Computed values

* adsorbate-free Pt(111), one impact of a neutral 14.3 eV Xe atom, 45° off-normal incidence, aimed along a line 1.59 Å from one top-layer Pt atom and 1.69 Å from another, substrate temperature 0 K, depths relative to the highest substrate atom, negative above it: r2SCAN molecular dynamics (remark: one trajectory, not a mean) kinetic energy of the impinging particle at a simulation time of 1.3 fs 14.37 eV, kinetic energy of the impinging particle at a simulation time of 16.5 fs 14.41 eV, kinetic energy of the impinging particle at a simulation time of 30.6 fs 14.40 eV, kinetic energy of the impinging particle at a simulation time of 44.8 fs 14.24 eV, kinetic energy of the impinging particle at a simulation time of 59.1 fs 13.65 eV, kinetic energy of the impinging particle at a simulation time of 74 fs 11.42 eV
* C2/m β-Ga$_{2}$O$_{3}$ with 8.33% Hf-for-Ga substitution (3.2×10²¹ dopants per cm³), charge-neutral periodic doping, site bonded to 6 oxygen atoms, cell fixed to the undoped r2SCAN lattice, no spin-orbit interaction: TASK on r2SCAN geometries (remark: the same calculation in HSE06 missed its lab check) Fermi level with the valence band maximum set to zero 5.920 eV, shift of the absorption edge to higher energy 1.867 eV, optical m* for n-type carriers 0.632 m_e, bare plasma energy 2.63 eV
* hydroxylated rutile SnO2(110), with 4.7 terminal OH and 4.7 bridging OH per nm², butanethiol adsorbed, cell footprint 1.29 nm², gas pressure set to 10 Pa: transition-state theory on r2SCAN+rVV10 (remark: not checked against measurements; sensitive to the slab's thickness) log10(θ) at adsorption-desorption equilibrium for the intact molecule, 250 °C, reactions ignored -7.4
* amorphous SiO$_{2}$ with 4.1×10¹⁴ OH/cm², (cyclopentadienyl)indium adsorbed on a full inhibitor layer of (dimethylamino)trimethylsilane (bound by SiMe3(NMe2) + H* → SiC3H9* + C2H7N; 2.8 per nm²), cell footprint 1.45 nm², gas pressure set to 10 Pa: transition-state theory on optB88-vdW//r2SCAN+rVV10 (remark: not checked against measurements; one patch of a glass that a learned potential made; the slab has a lower form; with estimated vibrations) log10(θ) at adsorption-desorption equilibrium for the intact molecule, 250 °C, reactions ignored -7.3
* reaction Mo(Cp)* + H* → Mo* + CpH* on Mo(321): r2SCAN+rVV10//rev-vdW-DF2 (remark: this method puts whole depositions too far uphill) reaction energy relative to isolated adsorbed species, without coadsorbate interactions 1.02 eV
* amorphous InGaZnO4, O atom (bonded to 1 In, 1 Ga and 2 Zn; 2.50 Å from the defect) at an O vacancy (charge +2; the missing O was bonded to 1 In, 2 Ga and 1 Zn; nearest metals In at 2.3 Å, Zn at 2.3 Å, Ga at 2.4 Å, Ga at 2.7 Å and Ga at 2.9 Å): r2SCAN (remark: such values missed their lab check; a learned potential made the glass; includes a lasting rearrangement of the glass) ¹⁷O quadrupolar coupling constant C_Q -2.91 MHz, asymmetry parameter of the nuclear quadrupole interaction 0.77
* bare RuAl(110) surface, Ta atom (bonded to 5 Cl, and to Al of the surface) of intact adsorbed TaCl5, adsorbate coverage of 1.00 per nm²: RPBE ΔSCF on r2SCAN+rVV10 geometries (remark: not checked against measurements; at best metastable, as a reacted form is lower; less sure for a transition metal in a compound) Ta 4f7/2 CLS relative to Ta coordinated to 5 Cl in an isolated TaCl$_{5}$ molecule, with the pre-adsorption surface work function added -4.48 eV
* gaseous Br2, name: bromine: CCSD(T)//ωB97X-D3(BJ) ionisation energy (vertical) 10.44 eV, adiabatic ionization potential 10.42 eV
* gas-phase reaction SiMe3(OtBu) → SiMe3 + OtBu: a collision-limit estimate on ωB97M-V//PBE0-D3(BJ) (remark: not checked against measurements) common logarithm of an upper bound on the high-pressure-limit rate constant in s⁻¹ at 200 °C -35.2, common logarithm of an upper bound on the high-pressure-limit rate constant in s⁻¹ at 300 °C -25.6, common logarithm of an upper bound on the high-pressure-limit rate constant in s⁻¹ at 400 °C -18.9
* W(110) (clean surface), tetrakis(dimethylamido)hafnium adsorbed on a full inhibitor layer of hexafluoroacetylacetone (enol) (bound by Hhfac → C5HO2F6* + ½ H2; 2.0 per nm²), less one molecule per cell,, A = 1.48 nm² per cell: rev-vdW-DF2//r2SCAN+rVV10 (remark: not checked against measurements) adsorption energy for molecular (undissociated) adsorption, negative if favorable -1.17 eV
* gas-phase dissociative electron attachment e⁻ + CMe4 → tBu + CH3⁻, parent molecule: neopentane: B2GP-PLYP-D3(BJ)//ωB97X-D3(BJ) (remark: not checked against measurements) minimum energy thermochemically required for the reaction at 0 K 3.60 eV
* layered hexagonal AlN co-doped with 16.7 cat% Ca and 16.7 cat% Hf, held flat, zero pressure, one Al$_{32}$Ca$_{8}$Hf$_{8}$N$_{48}$ SQS: PBEsol (remark: not checked against measurements) ΔE relative to wurtzite 118.4 meV per formula unit